Simulation summary

Calculations on thermal ALD of Ru on Ru(0001) from RuH2(PF3)4, then N2H4 (doses: 10 Pa for 2 s then 100 Pa for 10 s, with 5 s purges) with a mean-field microkinetic model on optB88-vdW//rev-vdW-DF2 (worse than guessing on published processes) (remark: this model missed its lab check; unlimited, CVD-like growth from an endless supply of gas; not yet steady) yield a net Ru growth per cycle (100 °C) of 0.43 atoms/nm².

With a mean-field microkinetic model on optB88-vdW//rev-vdW-DF2 (worse than guessing on published processes), we obtain for thermal ALD of RuSi using [RuCl2(CO)3]2 followed by SiH3CH3 on Ru/Si-terminated CsCl-type RuSi(110) (doses: 10 Pa for 2 s then 100 Pa for 10 s, with 5 s purges) (remark: this model missed its lab check; growth from the precursor alone may be false; the model has no sink for the precursor's carbon, so any that stays limits growth; saturation is unsure, as dense layers rebuild the surface; no growth of RuSi, with solid C favoured; that may be false, as this functional puts deposition too far uphill) a net Ru growth per cycle (300 °C) of 0.00 atoms/nm², a net Si growth per cycle (300 °C) of 0.00 atoms/nm², a net Ru growth per cycle (400 °C) of 0.00 atoms/nm² and a net Si growth per cycle (400 °C) of 0.00 atoms/nm².